Relaxed structures from a DFT study of Al on Si's site next to interstitial F in SiC (P63mc)

They can include metastable forms and reference structures, such as a clean host or a free molecule. Learned potentials proposed many of the starting structures, and made any amorphous part.

A periodic cell (AlC80FSi79, charge -1, net moment 1 μB), relaxed in HSE06:
161
Lattice="-6.1558 10.6622 0 7.6948 -2.6655 -10.0772 -12.3116 -5.3311 0" pbc="T T T"
Si 0.007 -5.322 -10.068
Si -7.695 -2.664 -10.075
Si -4.622 -2.666 -10.075
Si -1.539 -2.668 -10.073
Si 1.537 -2.661 -10.075
Si -6.16 0.002 -10.073
Si -3.081 0 -10.073
Si 0 0.002 -10.074
C -10.952 2.674 -8.275
C -7.377 2.779 -8.347
C -6.166 -5.321 -8.194
C -3.081 -5.255 -8.231
C -7.688 -2.672 -8.186
C -4.626 -2.655 -8.188
C 4.564 -2.661 -8.193
C -1.537 -2.65 -8.185
C 1.53 -2.65 -8.187
C -9.222 -0.078 -8.225
C -6.153 -0.01 -8.184
C -3.078 0.002 -8.184
C -0.001 0.004 -8.186
C 3.075 0.005 -8.189
C -4.578 2.674 -8.186
C -1.53 2.664 -8.188
C 1.537 2.656 -8.189
C -3.075 5.335 -8.188
C -0.006 5.32 -8.189
C -6.128 5.371 -8.187
Si -4.618 -6.238 -7.581
Si -6.158 -3.56 -7.56
Si -3.083 -3.532 -7.572
Si 0.002 -3.536 -7.555
Si -7.703 -0.897 -7.556
Si -4.62 -0.892 -7.557
Si -1.538 -0.884 -7.557
Si 1.54 -0.88 -7.559
Si 4.614 -0.886 -7.563
Si -3.058 1.777 -7.555
Si 0.005 1.776 -7.558
Si 3.082 1.779 -7.56
Si -1.537 4.441 -7.56
Si 1.546 4.432 -7.562
Si -7.683 4.476 -7.555
Si -4.614 4.456 -7.553
Si -3.1 7.114 -7.559
Si -0.055 7.111 -7.581
Al -9.404 1.71 -7.482
Si -6.096 1.75 -7.546
F -9.074 3.397 -7.076
C -7.698 -6.22 -5.664
C -9.233 -3.555 -5.663
C -6.155 -3.559 -5.662
C -3.078 -3.55 -5.669
C -10.773 -0.901 -5.658
C -7.696 -0.899 -5.655
C -4.62 -0.891 -5.663
C -1.541 -0.887 -5.663
C 1.54 -0.883 -5.663
C -12.322 1.773 -5.67
C -6.153 1.773 -5.658
C -3.077 1.777 -5.662
C -0.001 1.774 -5.663
C -10.788 4.442 -5.655
C -4.605 4.447 -5.657
C -1.536 4.442 -5.666
C -6.15 7.121 -5.659
C -3.082 7.11 -5.664
C -7.633 4.475 -5.625
C -9.245 1.699 -5.499
Si -6.153 -5.337 -5.039
Si -7.691 -2.669 -5.043
Si -4.616 -2.67 -5.043
Si -1.541 -2.666 -5.043
Si -9.236 -0.034 -4.982
Si -6.162 -0.005 -5.038
Si -3.082 -0.002 -5.043
Si -0.002 -0.001 -5.041
Si 3.079 0.001 -5.041
Si -10.772 2.647 -5.014
Si -7.706 2.656 -5.017
Si -4.617 2.67 -5.039
Si -1.538 2.668 -5.044
Si 1.538 2.661 -5.039
Si -9.223 5.328 -5.047
Si -6.132 5.348 -5.015
Si -3.07 5.333 -5.041
Si 0.003 5.332 -5.046
Si -4.616 8.003 -5.041
Si -1.538 7.995 -5.044
C -7.692 -2.666 -3.155
C -4.617 -2.667 -3.151
C -12.31 0.001 -3.153
C -3.085 -0.001 -3.158
C -0.006 -0.002 -3.155
C -13.85 2.666 -3.152
C -4.616 2.668 -3.15
C -1.541 2.669 -3.161
C -3.072 5.333 -3.153
C -7.698 7.995 -3.154
C -4.617 7.997 -3.155
C -9.234 -5.33 -3.15
C -10.774 -2.67 -3.148
C -9.234 -0.032 -3.102
C -6.159 0 -3.149
C -10.785 2.667 -3.122
C -7.685 2.667 -3.126
C -12.31 5.329 -3.149
C -9.231 5.33 -3.149
C -6.142 5.338 -3.132
Si -10.781 -4.445 -2.519
Si -7.685 -4.438 -2.534
Si -12.314 -1.776 -2.524
Si -9.231 -1.793 -2.499
Si -6.155 -1.777 -2.52
Si -3.079 -1.777 -2.521
Si -13.847 0.89 -2.52
Si -10.772 0.883 -2.508
Si -7.698 0.884 -2.508
Si -4.621 0.89 -2.522
Si -1.55 0.894 -2.533
Si -15.39 3.549 -2.528
Si -12.316 3.556 -2.509
Si -9.235 3.552 -2.514
Si -6.153 3.558 -2.509
Si -3.077 3.557 -2.522
Si -10.77 6.218 -2.521
Si -7.692 6.218 -2.518
Si -4.609 6.22 -2.515
Si -6.158 8.881 -2.523
C -1.562 0.9 -0.658
C -10.788 -4.443 -0.624
C -12.319 -1.773 -0.636
C -9.227 -1.783 -0.618
C -6.152 -1.771 -0.627
C -13.851 0.892 -0.625
C -10.776 0.887 -0.614
C -7.696 0.89 -0.616
C -4.625 0.894 -0.629
C -15.392 3.546 -0.64
C -12.317 3.558 -0.614
C -9.236 3.554 -0.618
C -6.155 3.556 -0.617
C -3.08 3.558 -0.629
C -13.83 6.236 -0.65
C -10.768 6.222 -0.624
C -7.694 6.218 -0.624
C -4.612 6.214 -0.633
C -9.234 8.888 -0.626
C -6.159 8.876 -0.638
Si -15.382 5.331 -0.072
Si -10.776 -2.652 -0.004
Si -3.087 0.007 -0.004
Si -0.041 -0.006 -0.013
Si -4.616 2.669 0
Si -1.544 2.665 -0.003
Si -12.307 5.336 0.001
Si -9.23 5.331 0.001
Si -6.151 5.333 0
Si -10.771 8 0
Si -7.693 7.996 0
Si -4.62 7.988 -0.002

A periodic cell (AlC80FSi79), relaxed in HSE06:
161
Lattice="-6.1558 10.6622 0 7.6948 -2.6655 -10.0772 -12.3116 -5.3311 0" pbc="T T T"
Si -1.536 -2.659 -10.074
Si -3.082 -0.004 -10.071
Si 0.004 0.003 -10.075
Si -4.611 2.667 -10.074
Si -1.54 2.658 -10.075
F -10.705 2.338 -9.127
C -6.152 -5.337 -8.197
C -3.08 -5.341 -8.196
C -7.697 -2.662 -8.19
C -4.622 -2.669 -8.194
C -1.539 -2.664 -8.187
C 1.54 -2.666 -8.19
C 4.635 -2.666 -8.193
C -9.244 0.027 -8.186
C -6.164 0.004 -8.188
C -3.08 0 -8.185
C 0.002 0.003 -8.189
C 3.083 -0.001 -8.188
C -7.714 2.666 -8.178
C -4.618 2.668 -8.187
C -1.538 2.668 -8.187
C 1.54 2.676 -8.186
C -6.157 5.328 -8.188
C -3.075 5.333 -8.197
C 0.012 5.357 -8.196
C -10.77 2.664 -7.735
Si -6.162 -3.553 -7.563
Si -3.081 -3.556 -7.571
Si 0.001 -3.558 -7.564
Si -7.703 -0.886 -7.56
Si -4.624 -0.891 -7.566
Si -1.537 -0.885 -7.56
Si 1.539 -0.886 -7.562
Si 4.623 -0.892 -7.56
Si -6.156 1.782 -7.557
Si -3.08 1.779 -7.56
Si 0.003 1.779 -7.561
Si 3.078 1.78 -7.564
Si -4.615 4.445 -7.559
Si -1.532 4.449 -7.572
Si 1.539 4.458 -7.555
Si -3.073 7.109 -7.572
Si -4.617 -6.148 -7.481
Si -7.696 4.441 -7.549
Si -9.162 1.745 -7.399
Si -0.068 7.077 -7.421
C -7.685 -6.229 -5.666
C -9.233 -3.554 -5.672
C -6.161 -3.562 -5.665
C -3.089 -3.565 -5.681
C -10.772 -0.873 -5.66
C -7.698 -0.893 -5.66
C -4.627 -0.896 -5.676
C -1.539 -0.888 -5.665
C 1.539 -0.888 -5.667
C -6.152 1.778 -5.657
C -3.079 1.777 -5.67
C 0.002 1.777 -5.665
C -4.614 4.443 -5.664
C -1.535 4.448 -5.677
C -6.156 7.104 -5.675
C -3.068 7.105 -5.681
C -12.336 1.762 -5.567
C -9.198 1.76 -5.55
C -10.772 4.45 -5.606
C -7.695 4.439 -5.65
Si -1.553 -2.677 -5.072
Si -3.091 -0.006 -5.064
Si 3.089 -0.004 -5.062
Si -1.54 2.675 -5.064
Si 1.542 2.678 -5.06
Si -4.606 7.987 -5.072
Si -6.163 -5.329 -5.017
Si -7.696 -2.67 -5.039
Si -4.622 -2.672 -5.047
Si -12.317 -0.016 -5.006
Si -9.226 -0.019 -4.996
Si -6.158 -0.003 -5.039
Si 0 0.001 -5.034
Si -13.867 2.667 -5.006
Si -10.77 2.658 -4.984
Si -7.67 2.67 -4.992
Si -4.612 2.666 -5.038
Si -9.226 5.334 -5.017
Si -6.152 5.332 -5.037
Si -3.074 5.332 -5.045
C -9.207 -5.34 -3.188
C -4.622 -2.671 -3.157
C -10.766 -2.638 -3.187
C -6.163 -0.002 -3.15
C -3.107 -0.01 -3.19
C -1.543 2.69 -3.189
C -3.073 5.333 -3.156
C -7.724 7.972 -3.205
C -4.59 7.977 -3.204
C -7.696 -2.669 -3.148
C -12.312 -0.007 -3.129
C -9.232 -0.005 -3.122
C 0 -0.001 -3.117
C -13.857 2.669 -3.129
C -10.773 2.664 -3.114
C -7.682 2.673 -3.117
C -4.615 2.666 -3.147
C -12.311 5.33 -3.135
C -9.232 5.326 -3.136
C -6.152 5.333 -3.146
Si -10.693 -4.397 -2.585
Si -1.618 0.931 -2.585
Si -6.158 8.783 -2.613
Si -7.689 -4.445 -2.51
Si -12.311 -1.783 -2.523
Si -9.229 -1.775 -2.506
Si -6.158 -1.779 -2.519
Si -3.081 -1.781 -2.54
Si -13.853 0.888 -2.51
Si -10.774 0.882 -2.498
Si -7.693 0.89 -2.504
Si -4.627 0.886 -2.519
Si -15.396 3.557 -2.525
Si -12.316 3.555 -2.5
Si -9.23 3.554 -2.498
Si -6.146 3.56 -2.502
Si -3.077 3.562 -2.52
Si -10.771 6.218 -2.513
Si -7.697 6.213 -2.515
Si -4.608 6.218 -2.52
C -6.159 8.7 -0.8
C -10.645 -4.365 -0.742
Al 0 -0.009 -0.747
C -1.661 0.96 -0.735
C -12.311 -1.783 -0.632
C -9.226 -1.76 -0.614
C -6.157 -1.779 -0.625
C -13.851 0.891 -0.62
C -10.776 0.886 -0.612
C -7.696 0.894 -0.615
C -4.634 0.883 -0.622
C -9.237 3.548 -0.611
C -15.398 3.559 -0.631
C -12.314 3.554 -0.612
C -6.15 3.558 -0.613
C -3.078 3.568 -0.624
C -13.836 6.213 -0.615
C -10.768 6.218 -0.621
C -7.708 6.201 -0.619
C -4.602 6.211 -0.622
C -9.232 8.884 -0.643
Si -10.764 -2.673 -0.025
Si -7.696 -2.669 -0.001
Si -12.316 -0.006 -0.004
Si -6.162 -0.001 -0.002
Si -3.073 0.004 -0.026
Si -13.86 2.67 -0.001
Si -4.611 2.664 -0.003
Si -1.544 2.658 -0.026
Si -15.398 5.34 -0.016
Si -6.152 5.338 -0.001
Si -3.077 5.331 -0.002
Si -10.769 7.998 -0.01
Si -7.683 7.994 -0.039
Si -4.633 7.998 -0.032

A periodic cell (AlC80FSi79, charge -1, net moment 0.5 μB), relaxed in HSE06:
161
Lattice="-6.1558 10.6622 0 7.6948 -2.6655 -10.0772 -12.3116 -5.3311 0" pbc="T T T"
Si -1.536 -2.66 -10.074
Si -3.082 -0.005 -10.072
Si 0.004 0.002 -10.076
Si -4.611 2.667 -10.075
Si -1.541 2.657 -10.076
F -10.678 2.343 -9.126
C -6.153 -5.336 -8.197
C -3.081 -5.34 -8.197
C -7.697 -2.661 -8.19
C -4.623 -2.669 -8.195
C -1.54 -2.664 -8.187
C 1.539 -2.665 -8.191
C 4.633 -2.666 -8.194
C -9.244 0.027 -8.186
C -6.164 0.005 -8.189
C -3.081 0 -8.186
C 0.001 0.004 -8.19
C 3.082 -0.001 -8.19
C -7.715 2.667 -8.179
C -4.619 2.668 -8.187
C -1.539 2.668 -8.188
C 1.539 2.676 -8.187
C -6.158 5.328 -8.189
C -3.076 5.333 -8.198
C 0.011 5.357 -8.198
C -10.771 2.665 -7.731
Si -6.162 -3.554 -7.563
Si -3.083 -3.557 -7.571
Si 0 -3.558 -7.564
Si -7.704 -0.883 -7.561
Si -4.625 -0.89 -7.568
Si -1.538 -0.884 -7.561
Si 1.539 -0.885 -7.563
Si 4.622 -0.891 -7.562
Si -6.159 1.782 -7.556
Si -3.08 1.779 -7.561
Si 0.002 1.78 -7.56
Si 3.077 1.779 -7.564
Si -7.696 4.442 -7.551
Si -4.615 4.446 -7.561
Si -1.532 4.451 -7.573
Si 1.539 4.458 -7.558
Si -3.073 7.11 -7.571
Si -4.617 -6.146 -7.481
Si -9.16 1.743 -7.396
Si -0.07 7.076 -7.425
C -7.685 -6.227 -5.669
C -9.233 -3.552 -5.673
C -6.161 -3.561 -5.666
C -3.089 -3.563 -5.681
C -10.772 -0.871 -5.663
C -7.699 -0.891 -5.661
C -4.627 -0.894 -5.678
C -1.54 -0.887 -5.667
C 1.538 -0.886 -5.668
C -6.153 1.78 -5.658
C -3.08 1.778 -5.671
C 0.001 1.779 -5.666
C -7.695 4.44 -5.652
C -4.615 4.445 -5.665
C -1.536 4.449 -5.678
C -6.157 7.105 -5.676
C -3.07 7.106 -5.681
C -12.336 1.764 -5.57
C -10.772 4.453 -5.607
C -9.198 1.761 -5.549
Si -1.552 -2.675 -5.072
Si -3.092 -0.004 -5.065
Si 3.088 -0.004 -5.063
Si -1.541 2.676 -5.063
Si 1.541 2.68 -5.061
Si -4.608 7.989 -5.071
Si -6.163 -5.328 -5.017
Si -7.696 -2.669 -5.038
Si -4.624 -2.67 -5.047
Si -12.318 -0.015 -5.007
Si -9.227 -0.018 -4.997
Si -6.159 -0.002 -5.04
Si -0.001 0.002 -5.034
Si -13.867 2.669 -5.007
Si -10.77 2.66 -4.985
Si -7.671 2.672 -4.992
Si -4.612 2.668 -5.037
Si -9.227 5.335 -5.017
Si -6.153 5.333 -5.038
Si -3.075 5.333 -5.046
C -9.207 -5.34 -3.189
C -4.622 -2.67 -3.158
C -10.766 -2.637 -3.188
C -6.163 -0.002 -3.151
C -3.107 -0.01 -3.191
C -1.542 2.69 -3.189
C -3.073 5.333 -3.157
C -7.725 7.972 -3.205
C -4.59 7.977 -3.204
C -7.696 -2.669 -3.148
C -12.313 -0.007 -3.13
C -9.232 -0.005 -3.122
C 0 -0.001 -3.118
C -13.857 2.67 -3.13
C -10.773 2.664 -3.115
C -7.682 2.673 -3.118
C -4.614 2.667 -3.147
C -12.311 5.33 -3.136
C -9.232 5.327 -3.137
C -6.152 5.333 -3.147
Si -10.694 -4.397 -2.587
Si -1.617 0.931 -2.586
Si -6.158 8.784 -2.616
Si -7.689 -4.445 -2.512
Si -12.311 -1.783 -2.524
Si -9.229 -1.775 -2.507
Si -6.158 -1.779 -2.522
Si -3.082 -1.782 -2.54
Si -13.853 0.888 -2.511
Si -10.774 0.882 -2.5
Si -7.692 0.89 -2.506
Si -4.629 0.886 -2.52
Si -15.396 3.557 -2.526
Si -12.316 3.555 -2.502
Si -9.23 3.554 -2.501
Si -6.146 3.56 -2.503
Si -3.077 3.562 -2.522
Si -10.77 6.218 -2.514
Si -7.698 6.213 -2.516
Si -4.608 6.218 -2.522
C -6.159 8.701 -0.801
C -10.644 -4.365 -0.746
Al 0.001 -0.009 -0.747
C -1.661 0.957 -0.735
C -12.311 -1.783 -0.633
C -9.226 -1.761 -0.616
C -6.157 -1.779 -0.627
C -13.852 0.89 -0.621
C -10.776 0.885 -0.613
C -7.697 0.893 -0.617
C -4.635 0.882 -0.624
C -9.238 3.547 -0.613
C -15.398 3.559 -0.632
C -12.314 3.554 -0.613
C -6.15 3.557 -0.614
C -3.078 3.567 -0.626
C -13.836 6.212 -0.616
C -10.768 6.216 -0.623
C -7.708 6.2 -0.621
C -4.602 6.209 -0.623
C -9.232 8.883 -0.644
Si -10.764 -2.674 -0.026
Si -7.696 -2.67 -0.002
Si -12.316 -0.006 -0.005
Si -6.163 -0.001 -0.002
Si -3.073 0.004 -0.026
Si -13.86 2.669 -0.002
Si -4.61 2.663 -0.004
Si -1.544 2.656 -0.026
Si -15.398 5.341 -0.017
Si -6.152 5.338 -0.001
Si -3.078 5.33 -0.002
Si -10.769 7.997 -0.011
Si -7.682 7.993 -0.04
Si -4.634 7.996 -0.032

A periodic cell (AlC80FSi79), relaxed in HSE06:
161
Lattice="-6.1558 10.6622 0 7.6948 -2.6655 -10.0772 -12.3116 -5.3311 0" pbc="T T T"
Si -6.158 -5.326 -10.07
Si -3.072 -5.333 -10.066
Si -7.696 -2.657 -10.069
Si -4.62 -2.663 -10.068
Si -1.541 -2.661 -10.071
Si -9.245 -0.001 -10.054
Si -6.156 0.012 -10.067
Si -3.079 0.007 -10.071
Si -0.002 0.005 -10.072
Si 3.079 0.013 -10.076
Si -1.525 2.672 -10.074
Si 0 5.336 -10.068
Si 1.512 7.995 -10.048
C -7.29 2.91 -8.362
C -3.072 -5.354 -8.178
C -6.164 -5.317 -8.181
C -7.691 -2.668 -8.18
C -4.622 -2.666 -8.182
C -1.553 -2.665 -8.182
C 4.528 -2.651 -8.191
C 1.527 -2.629 -8.188
C -9.291 -0.163 -8.202
C -6.172 0.008 -8.179
C -3.087 0.005 -8.182
C -0.017 -0.011 -8.183
C 3.073 0.012 -8.186
F -8.633 2.431 -8.152
C 1.511 2.608 -8.19
C -11.006 2.693 -8.198
C -4.56 2.693 -8.197
C -1.529 2.665 -8.184
C -3.07 5.347 -8.188
C -0.019 5.323 -8.175
C -6.084 5.419 -8.199
Si -6.163 -3.553 -7.555
Si -3.088 -3.56 -7.552
Si 0.012 -3.5 -7.553
Si -4.625 -0.89 -7.552
Si -1.552 -0.892 -7.551
Si 1.537 -0.869 -7.551
Si 4.603 -0.879 -7.556
Si -6.047 1.772 -7.55
Si -3.053 1.783 -7.555
Si -0.013 1.753 -7.55
Si 3.077 1.778 -7.554
Si -1.546 4.441 -7.551
Si 1.501 4.352 -7.562
Si -4.59 4.469 -7.553
Si -7.598 4.582 -7.562
Si -3.12 7.123 -7.552
Si -0.13 7.123 -7.559
Si -4.649 -6.248 -7.548
Si -7.727 -0.893 -7.546
Al -9.765 1.475 -7.325
C -7.699 -6.215 -5.658
C -6.158 -3.55 -5.66
C -3.081 -3.553 -5.659
C -9.237 -3.548 -5.657
C -10.785 -0.894 -5.653
C -7.706 -0.878 -5.652
C -4.622 -0.885 -5.66
C -1.545 -0.886 -5.656
C 1.536 -0.879 -5.654
C -12.335 1.777 -5.65
C -6.16 1.784 -5.67
C -3.082 1.782 -5.661
C -0.007 1.776 -5.654
C -10.774 4.434 -5.653
C -7.688 4.445 -5.679
C -1.549 4.444 -5.657
C -4.617 4.451 -5.661
C -6.159 7.119 -5.657
C -3.092 7.115 -5.655
C -9.272 1.757 -5.502
Si -9.236 -5.324 -5.032
Si -6.151 -5.331 -5.046
Si -7.697 -2.654 -5.045
Si -4.62 -2.663 -5.039
Si -1.544 -2.661 -5.032
Si -9.243 -0.015 -4.976
Si -6.163 0.005 -5.04
Si -3.083 0.004 -5.036
Si -0.005 0.002 -5.028
Si -10.796 2.671 -4.98
Si -7.716 2.66 -5.043
Si -4.619 2.676 -5.036
Si -1.544 2.67 -5.032
Si 1.533 2.662 -5.027
Si -9.235 5.329 -5.045
Si -6.153 5.338 -5.034
Si -3.08 5.339 -5.032
Si -0.013 5.33 -5.029
Si -4.623 8.007 -5.027
Si -1.553 8.004 -5.027
C -4.613 -2.657 -3.151
C -7.69 -2.643 -3.163
C -6.157 0.015 -3.153
C -3.081 0.008 -3.15
C -4.617 2.677 -3.15
C -12.296 5.334 -3.164
C -9.226 5.333 -3.153
C -9.225 -5.318 -3.138
C -10.774 -2.665 -3.137
C -12.315 0.004 -3.139
C -9.24 -0.015 -3.103
C -0.002 0.005 -3.139
C -13.857 2.675 -3.136
C -10.794 2.677 -3.105
C -7.692 2.675 -3.147
C -1.54 2.674 -3.146
C -6.155 5.338 -3.149
C -3.077 5.339 -3.146
C -7.695 8.003 -3.144
C -4.619 8.006 -3.138
Si -7.658 -4.415 -2.565
Si -10.777 -4.438 -2.506
Si -12.313 -1.773 -2.508
Si -9.233 -1.783 -2.499
Si -6.148 -1.76 -2.526
Si -3.076 -1.768 -2.516
Si -13.852 0.896 -2.509
Si -10.779 0.891 -2.498
Si -7.698 0.896 -2.512
Si -4.619 0.901 -2.521
Si -1.545 0.898 -2.516
Si -15.392 3.561 -2.508
Si -12.321 3.567 -2.501
Si -9.235 3.559 -2.511
Si -6.157 3.56 -2.516
Si -3.077 3.563 -2.514
Si -10.761 6.227 -2.526
Si -7.692 6.225 -2.516
Si -4.616 6.224 -2.515
Si -6.158 8.891 -2.504
C -13.758 6.28 -0.703
C -10.756 -4.446 -0.6
C -12.307 -1.775 -0.613
C -9.226 -1.778 -0.608
C -6.134 -1.745 -0.633
C -13.85 0.899 -0.614
C -10.777 0.893 -0.608
C -7.698 0.897 -0.619
C -4.619 0.908 -0.63
C -1.546 0.901 -0.633
C -15.384 3.578 -0.602
C -12.314 3.571 -0.609
C -9.233 3.56 -0.616
C -6.157 3.557 -0.624
C -3.076 3.565 -0.621
C -10.744 6.234 -0.63
C -7.687 6.225 -0.621
C -4.613 6.223 -0.63
C -9.228 8.898 -0.622
C -6.159 8.889 -0.611
Si -15.269 5.402 -0.142
Si -7.66 -2.627 -0.015
Si -6.152 0.025 0
Si -3.088 0.015 -0.002
Si -6.153 5.33 -0.001
Si -12.274 5.352 -0.014
Si -10.761 8.013 -0.002

A periodic cell (AlC80FSi79, charge -2), relaxed in HSE06:
161
Lattice="-6.1558 10.6622 0 7.6948 -2.6655 -10.0772 -12.3116 -5.3311 0" pbc="T T T"
Si 0.003 -5.335 -10.068
Si -7.693 -2.666 -10.076
Si -1.538 -2.672 -10.075
Si -9.232 -0.008 -10.066
Si -6.163 0.002 -10.073
Si -3.081 -0.001 -10.075
Si -4.616 2.672 -10.074
Si 1.547 2.666 -10.076
C -10.927 2.668 -8.284
C -7.539 2.67 -8.28
C -6.162 -5.326 -8.194
C -3.079 -5.25 -8.249
C -7.686 -2.676 -8.188
C -4.625 -2.657 -8.189
C -1.533 -2.654 -8.187
C 1.53 -2.661 -8.188
C 4.577 -2.666 -8.192
C -9.234 -0.085 -8.221
C -6.152 -0.009 -8.188
C -3.076 -0.002 -8.186
C 0 -0.001 -8.188
C 3.076 -0.001 -8.19
C -4.575 2.667 -8.186
C -1.526 2.66 -8.189
C 1.535 2.651 -8.188
C -6.144 5.343 -8.187
C -3.074 5.332 -8.19
C -0.004 5.317 -8.192
Si -4.599 -6.251 -7.565
Si -6.157 -3.566 -7.562
Si -0.002 -3.559 -7.559
Si -3.08 -3.541 -7.577
Si -7.711 -0.891 -7.567
Si -4.625 -0.89 -7.562
Si -1.537 -0.889 -7.56
Si 1.54 -0.888 -7.561
Si 4.622 -0.888 -7.564
Al -9.233 1.795 -7.56
Si -6.133 1.782 -7.584
Si -3.063 1.778 -7.561
Si 0.008 1.773 -7.561
Si 3.082 1.777 -7.564
Si -7.712 4.415 -7.563
Si -4.617 4.445 -7.56
Si -1.533 4.44 -7.564
Si 1.556 4.44 -7.567
Si -3.091 7.111 -7.562
Si -0.022 7.111 -7.587
F -9.233 3.531 -6.945
C -7.706 -6.218 -5.663
C -9.234 -3.555 -5.666
C -6.162 -3.552 -5.662
C -3.078 -3.55 -5.671
C -10.772 -0.9 -5.662
C -7.696 -0.895 -5.663
C -4.619 -0.891 -5.666
C -1.539 -0.889 -5.665
C 1.537 -0.886 -5.666
C -12.318 1.774 -5.673
C -6.147 1.775 -5.67
C -3.073 1.775 -5.666
C 0.001 1.772 -5.666
C -4.602 4.445 -5.661
C -1.534 4.441 -5.669
C -6.148 7.116 -5.661
C -3.079 7.109 -5.666
C -10.831 4.47 -5.622
C -7.634 4.472 -5.621
C -9.234 1.712 -5.521
Si -12.303 0.004 -5.052
Si -6.162 0.003 -5.051
Si -6.176 -5.323 -5.021
Si -7.693 -2.66 -5.047
Si -4.618 -2.67 -5.047
Si -1.541 -2.67 -5.046
Si -9.234 -0.017 -5.002
Si -3.082 -0.003 -5.048
Si -0.002 -0.002 -5.042
Si 3.075 0.001 -5.042
Si -10.765 2.652 -5.024
Si -7.701 2.653 -5.024
Si -4.619 2.665 -5.047
Si -1.537 2.667 -5.049
Si 1.539 2.665 -5.042
Si -9.233 5.327 -5.041
Si -6.132 5.342 -5.02
Si -3.069 5.331 -5.045
Si -4.614 8 -5.043
Si -1.533 7.996 -5.047
C -9.234 -5.33 -3.154
C -10.773 -2.67 -3.152
C -7.694 -2.665 -3.159
C -4.617 -2.667 -3.153
C -12.309 0.001 -3.157
C -6.158 0 -3.154
C -3.084 -0.003 -3.162
C -0.004 -0.002 -3.157
C -13.85 2.666 -3.155
C -4.614 2.667 -3.153
C -1.539 2.669 -3.166
C -3.071 5.332 -3.156
C -7.696 7.994 -3.156
C -4.614 7.996 -3.158
C -9.234 -0.028 -3.113
C -10.784 2.667 -3.124
C -7.682 2.668 -3.126
C -12.32 5.336 -3.136
C -9.232 5.332 -3.144
C -6.14 5.337 -3.134
Si -10.775 -4.445 -2.513
Si -7.691 -4.435 -2.521
Si -12.313 -1.776 -2.528
Si -9.23 -1.788 -2.506
Si -6.157 -1.777 -2.523
Si -3.077 -1.778 -2.523
Si -13.845 0.89 -2.522
Si -10.77 0.884 -2.512
Si -7.698 0.885 -2.514
Si -4.62 0.889 -2.525
Si -1.547 0.893 -2.535
Si -15.388 3.553 -2.521
Si -12.315 3.557 -2.509
Si -9.233 3.551 -2.517
Si -6.151 3.557 -2.511
Si -3.075 3.555 -2.524
Si -10.773 6.218 -2.518
Si -7.69 6.217 -2.518
Si -4.607 6.22 -2.516
Si -6.155 8.88 -2.523
C -1.558 0.898 -0.663
C -13.834 6.233 -0.65
C -10.774 -4.445 -0.628
C -12.319 -1.774 -0.642
C -9.225 -1.782 -0.626
C -6.152 -1.775 -0.628
C -13.849 0.889 -0.628
C -10.774 0.885 -0.617
C -7.694 0.887 -0.619
C -4.622 0.89 -0.63
C -15.389 3.547 -0.639
C -12.315 3.557 -0.615
C -9.234 3.553 -0.619
C -6.152 3.554 -0.618
C -3.078 3.555 -0.631
C -10.766 6.221 -0.624
C -7.691 6.217 -0.624
C -4.61 6.212 -0.636
C -9.231 8.886 -0.628
C -6.155 8.875 -0.642
Si -10.774 -2.657 -0.012
Si -12.316 -0.004 0.001
Si -6.157 0 0.001
Si -3.079 0.005 -0.004
Si -0.028 -0.004 -0.012
Si -7.693 2.665 0
Si -4.614 2.666 -0.001
Si -1.54 2.662 0
Si -15.363 5.33 -0.007
Si -9.228 5.331 0
Si -10.77 7.999 -0.001
Si -7.687 7.997 0.001
